DD-r2SCANH with spin-orbit coupling predicts that Ac2Th2O6Te [P4/nmm] has a computed bandgap energy of 3.32 eV.

HSE06 gives AgBiTeI2 [P3m1] a computed lowest direct bandgap of 1.09 eV.